formula & symmetry & functional & result & experiment \\
\hline
Sr8Ru15P16 & P-4m2 & r2SCAN meta-GGA & average volume per atom 19 Å³ per atom & - \\
GdI2 & P-3m1 & r²SCAN+rVV10 & magnetization M 0.0 μB per atom & GdI2 (P63/mmc): saturation moment per atom 2.44 μB (bulk) \\
Ag12Mo4O17 & R-3m & r²SCAN+U & mass density 6.57 g/cm³; energy relative to the most stable decomposition products 27 meV atom⁻¹ & - \\
Re6OsCN2 & P-6m2 & r2SCAN meta-GGA & compression modulus 420 GPa & - \\